crystal, symmetry, system, method, remark, result
hydrogenated amorphous SiCN with 39 atomic percent hydrogen (simulated as Si36N22C28H54), -, "reaction Si-H + H2 → Si-H + H2 of one molecule with one Si-H bond, at a representative 1.49 Å Si–H bond, with the attacked Si coordinated by 1 H, 1 N and 2 C, and the leaving H by 1 Si", r2SCAN+rVV10, "the glass is a bond-switching model; an exchange, so it measures only a rearrangement of the glass", "change in zero-point energy on reaction, from the free gas and the empty glass to the reacted glass and the free by-product 0.00 eV"
Sc-doped wurtzite GaN with Sc on 41.7% of cation sites, -, "zero pressure, one Ga28Sc20N48 SQS, single-domain state", r2SCAN, not checked against measurements, elastic tensor component C11 273 GPa; elastic tensor component C12 138 GPa; elastic tensor component C13 125 GPa; elastic tensor component C33 205 GPa; elastic tensor component C44 76 GPa
hydrogen interstitial (H_i) in a-In-Ga-Zn-O with In:Ga:Zn = 3:2:1, -, "Δμ = 0 relative to ½H2, EF = CBM, sample 8 with 174 atoms", HISS, "a learned potential made the glass; the activation energy is too high, to judge by measurements", "sum of the lowest formation energy and the long-range migration barrier, charge +1 0.57 eV"
wurtzite GaN, -, "N monovacancy complexed with a Ga monovacancy, charge +2, spin 1, about Cs symmetry, nucleus: Ga with 4 N at 1.92 to 1.95 Å, 1.92 Å from the atom with the most spin, mean of 2 alike", DD-PBE0 on HSE06 geometries, the isotropic part lacks core polarization, gallium-69 contact hyperfine constant -50.5 MHz; anisotropic part (A∥ − a_iso)/2 of the ⁶⁹Ga hyperfine interaction -0.60 MHz
H-terminated Si(110) (except at the reaction site), -, "reaction AsH2* + H* → AsH* + H2(g) (elimination from an adsorbed fragment; the group's H leaves with the other site's H) at two bonded surface atoms (Si-AsH2 and Si-H), periodic cell with a 1.25 nm² cross section", rev-vdW-DF2//r2SCAN+rVV10, not checked against measurements; a spin crossing wasn't calculated; its electronic state is in doubt, "barrier height ΔE‡ 1.90 eV; overall barrier for reaction and desorption, taken as the largest uphill energy difference from any earlier to any later state 2.01 eV"
monoclinic InGaZnO4, "P2/m, no. 10", "In monovacancy complexed with a Si dopant on a Ga site, Ga and Zn ordered in rows, charge -1, spin 1/2, on the In site with 6 O at a mean 2.19 Å, about C1 symmetry, nucleus: Ga with 5 O at 1.87 to 2.15 Å, 4.79 Å from the atom with the most spin", PBEsol on HSE06 geometries, "the sign means little, as η is near 1", CQ(⁶⁹Ga) -6.70 MHz
HF on clean tetragonal SrTiO3(001) with an outermost TiO2 layer, -, "molecular adsorbate, areal density 0.83 nm⁻²", HSE06-D3//r2SCAN+rVV10, "not checked against measurements; the real surface's reconstruction is left out; at best metastable, as a reacted form is lower in r2SCAN+rVV10", "adsorption energy, defined as E(adsorbate/surface) − E(surface) − E(free adsorbate) -0.53 eV"
zircon-type HfSiO4, -, "vacancy-assisted diffusion of substitutional Cl on O sites, path: the lowest for long-range travel, charge +3", r2SCAN, a rival form or path lies close; not checked against measurements, "activation volume for migration (positive when the barrier increases with pressure) 3.0 Å³; strain derivative of the migration barrier for biaxial strain in the (001) plane (tensile positive) -21 meV/%; min. dE_m/dε over orientations (uniaxial stress ∥ [100], tensile ε > 0) -158 meV/%; largest (most positive) strain coefficient of the migration energy among orientations, under uniaxial tension along [100] 139 meV/%"
CHCCHCHC surface species on tetragonal MoSi2(110) with Mo and Si in the outermost layer, -, -, r2SCAN+rVV10//rev-vdW-DF2, the same calculation in rev-vdW-DF2 missed its lab check, "E_f (vs. CH4(g), H2(g)) 5.66 eV"
Nb + Ta system (two neutral atoms in free space), -, "lowest-energy state found, with respect to the isolated atoms", scalar-relativistic Hartree-Fock, not checked against measurements, pair potential V(r) at r = 0.8 Å 602.0 eV; pair potential V(r) at r = 0.9 Å 361.1 eV; pair potential V(r) at r = 1 Å 218.7 eV
zinc-blende Si0.5Ge0.5, -, "C interstitial, an ordered alloy, charge +1, C2v symmetry, local vibrational mode: the 2nd highest of 4, mainly a stretch of Ge-C", PBEsol at r2SCAN's lattice, -, "harmonic vibrational frequency (64-site supercell, single k-point) 685 cm-1"
amorphous SiO2 with 4.1 OH per nm², -, "band of the rock of CH3 bonded to Si (the highest in wavenumber of 3 such; 3 modes per cell) at the reacting site after the step O-H* + SiMe3(OEt) → O-SiMe3* + EtOH, 1.5 nm² cell", rev-vdW-DF2, "not checked against measurements; one small patch, and a learned potential made the glass; the product may have lower forms", "infrared intensity I⊥ (per cell, field perpendicular to the surface plane) 75 km/mol"
Al(CH3CH(CH2)CH3)(iPr-amd) adsorbed on Al/Ni-terminated NiAl(110), -, "iPr-amd: N,N'-diisopropylacetamidinate", RPBE//rev-vdW-DF2, the same calculation in rev-vdW-DF2 missed its lab check, "formation energy relative to Al(s), CH4(g), NH3(g) and H2(g) 10.86 eV"
amorphous Ga-Zn oxide (Ga:Zn = 5:1), -, "O atom (neighbours Ga at 1.84 Å (which has 5 O), Zn at 1.87 Å (4 O), Ga at 1.87 Å (5 O); 2.74 Å from the defect) at an O vacancy holding one H (charge +1; as H on metal; the missing O was bonded to 3 Ga; nearest metals Ga at 1.8 Å, Ga at 2.0 Å, Ga at 2.0 Å, Zn at 3.2 Å and Ga at 3.4 Å)", r2SCAN, "not checked against measurements; a learned potential made the glass; includes a lasting rearrangement of the glass; without the cell's charged background, about 0.2 eV higher per unit of positive charge; with the core hole its sign may differ", initial-state chemical shift of the O 1s binding energy from its mean in the defect-free film -0.84 eV; initial-state O 1s core-level binding energy shift relative to the same atom in the defect-free structure -1.27 eV
"a rearranged form of bare β-Ga2O3(010), after adsorbing 7.3 HBr per nm²", -, 1.37 nm² cell, r2SCAN+rVV10, "a rebuilt layer, which a real surface needn't reach; from a provisional projection", "initial-state average ICOHP of the back bonds to O left unbroken, for surface Ga that gains 1 added Br neighbours -4.41 eV; mean ICOHP of the intact Ga–O back bonds after modification, for surface Ga bonded to 1 added Br -4.87 eV"
amorphous indium zinc oxide with an atomic In:Zn ratio of 1:1, -, "In atom (bonded to 6 O; 3.66 Å from the defect) at an O vacancy (charge +2; the missing O was bonded to 4 In; nearest metals In at 2.3 Å, In at 2.3 Å, In at 2.3 Å, In at 2.5 Å and In at 3.3 Å)", LAK on r2SCAN geometries, "such values missed their lab check, which had only other elements; a learned potential made the glass; the structure isn't a minimum in HSE06; includes a lasting rearrangement of the glass", ¹¹⁵In quadrupolar coupling constant C_Q -142 MHz
O2 adsorption on clean P4_2/mnm SnO2(110), -, "molecular adsorbate, areal density 0.78 nm⁻²", r2SCAN+rVV10, -, minimum O-Sn distance between adsorbate O and surface Sn 2.55 angstrom; largest change in O–O bond distance upon adsorption 0.004 angstrom
Ir(CH2CHCH)(CO)3* fragmentation step giving Ir(CO)3* + CH2CHCH* on an Ir(211) slab, -, -, harmonic transition-state theory on rev-vdW-DF2, "this method missed its lab check on barriers; the barrier may be far too high, as the path may not begin at the reactant's lowest pose; only an estimate, as no saddle converged", "log10 k_fwd (s⁻¹) at 200 °C 7.2; log10 k_fwd (s⁻¹) at 300 °C 8.4; log10 k_fwd (s⁻¹) at 400 °C 9.2; log10 kb (s⁻¹ per site, unit coverages) at 300 °C -5.9"
GeFBr2⁺ formation from gas-phase GeFBr3 (e⁻ + GeFBr3 → GeFBr2⁺ + Br + 2e⁻), -, -, CCSD(T)//ωB97X-D3(BJ), not checked against measurements, thermodynamic threshold (T = 0 K) 11.69 eV
hydroxylated alpha-Al2O3 (0001) carrying 15.3 × 10¹⁴ bridging OH/cm², -, "band of the O-H stretch of hydrogen-bonded OH bonded to two Al (one mode per cell) at the reacting site after the step O-MoF5* + H2O → O-MoF4(OH)* + HF (earlier: MoF6 binds at O-H and loses F as HF), lateral cell size 1.4 nm²", r2SCAN+rVV10, the product may have lower forms, bond length averaged over the stretching bonds 0.962 angstrom; Cartesian interatomic force constant along the bond 48.4 eV/Å²; d(H···O) 1.93 angstrom
fcc Rh(111)/Rh(111) interface with 12.4 × 10¹⁴ C atoms/cm² between the two sides, -, "stack order from bottom to top, close-packed directions parallel, twin-related electrodes", LAK + Landauer transport, the same calculation in r2SCAN missed its lab check on sharp joins of pure metals; an idealized interface; a lower structure may exist, specific resistance 0.622 fΩ m²; average reflection probability R 57.9 %; Landauer conductance per unit area 0.9322 ×10¹⁵ S/m²
gas-phase reaction Mo(CO)5 + HOSiH2OSiH2OH → MoH(OSiH2OSiH2OH)(CO)5, -, second reactant: a molecular model of a pair of neighbouring silanols; surface modeled: silica, ωB97X-D3(BJ), -, activation entropy ΔS‡ at 298 K and 1 bar for the singlet pathway from isolated reactants -179.6 J/(mol K); zero-point energy of the singlet transition state relative to the separated reactants -11.5 kJ mol⁻¹
gaseous AlH2(OSiMe3), -, name: dihydrido(trimethylsiloxo)aluminium, ωB97M-V without VV10//ωB97X-D3(BJ), not checked against measurements, mean static electronic polarisability 13.8 Å³
amorphous HfO2 with 6.7×10¹⁴ OH/cm², -, "full inhibitor layer of isopropanol (bound by iPrOH + OH* → C3H7O* + H2O), A = 1.19 nm², θ = 5.0 molecules nm⁻²", r2SCAN+rVV10, one patch of a glass that a learned potential made; the full layer is unfavourable at 200 °C and 100 Pa, "widest pinhole diameter upon removal of the most weakly adsorbed molecule 1.9 angstrom; fractional surface coverage by the molecules' van der Waals spheres 0.91; diameter of the largest opening between the molecules 1.8 angstrom; mean thickness of the molecular layer, from the surface to each molecule's top atom 2.8 angstrom"
tetragonal WSi2, "I4/mmm, no. 139", "freestanding (110) thin film (t = 1.14 nm), 5 monolayers", RPBE on rescaled r2SCAN geometries, this method missed its lab check on elements' work functions, work function 4.15 eV
2H-MoSe2, "P6_3/mmc, no. 194", "Na dopant on a Mo site, at the chemical-potential limit giving the lowest formation energy, Δμ(Na) = -2 eV, Δμ(Mo) = -2.23 eV (elemental references)", r2SCAN+rVV10 with HSE06 band edges, not converged with the cell's size; not checked against measurements, defect formation energy of the +1 charge state for EF at the valence band edge 4.31 eV
[Hf(C2O4)2(H2O)4] (solvent: water), -, "square antiprismatic, singlet, ligand bound by 4 carboxyl O; ligand, in any protonation state: oxalate", B3LYP-D4/C-PCM with no outer waters, -, d(O–H) of the most positively charged hydrogen 0.972 angstrom; zero-point vibrational energy 401.2 kJ mol⁻¹; number of atoms directly bonded to the hafnium atom 8
amorphous In-Ga-Zn oxide (In:Ga:Zn = 10:1:1), -, "O atom (bonded to 4 In at 2.12 to 2.30 Å) (the higher in coupling of 2 such), defect-free, quenched sample 4", r2SCAN, "such values missed their lab check; a learned potential made the glass; the sign means little, as η is near 1", ¹⁷O NMR quadrupolar coupling parameter C_Q 2.45 MHz; asymmetry ηQ of the quadrupole coupling tensor 0.99
amorphous Si3N4 surface with 4.3 NH2 nm⁻² and 4.3 NH nm⁻², -, "RuO4 adsorbed on a full inhibitor layer of trichloro(propyl)silane (bound by Si(nPr)Cl3 + H* → SiC3H7Cl2* + HCl; 2.6 per nm²), less one molecule per cell,, 1.16 nm² surface unit cell, gas-phase pressure of 10 Pa", transition-state theory on r2SCAN+rVV10, not checked against measurements; one patch of a glass that a learned potential made; the slab has a lower form; with estimated vibrations, "log10 θ_mol,eq (fractional, non-reactive) at 250 °C -6.3"
gas-phase adduct of PtCl2(CO) with HI preceding oxidative addition to form PtHCl2I(CO), -, calculated as a singlet, ωB97X-D3(BJ), -, I-H bond length (bond that breaks during the reaction) 1.62 angstrom; Mayer bond order of the I–H bond broken in the reaction 0.95; r_Pt–I (bond formed during the reaction) 2.60 angstrom; Pt-I MBO (bond formed on reaction) 0.53; r_Pt–H (bond formed during the reaction) 3.25 angstrom; Pt-H MBO (bond formed on reaction) 0.00
1T-HfS2, "P-3m1, no. 164", Ge dopant on a S site, r2SCAN+rVV10, the spin is unsure, number of unpaired electrons in the +4 charge state 0.0; number of unpaired electrons in the 0 charge state 2; number of unpaired electrons in the -1 charge state 1; number of unpaired electrons in the -2 charge state 0.0; Ge local moment for q = 0 (PAW sphere) 0.55 μB; Ge local moment for q = -1 (PAW sphere) 0.29 μB
ruthenium interstitial in amorphous HfSiO4, -, "charge q = +1, EF − E_VBM = Eg/2, mean of the per-cell minimum-energy sites", DD-PBE0 on r2SCAN geometries, not checked against measurements; a learned potential made the glass, incorporation energy relative to an isolated Ru atom -2.77 eV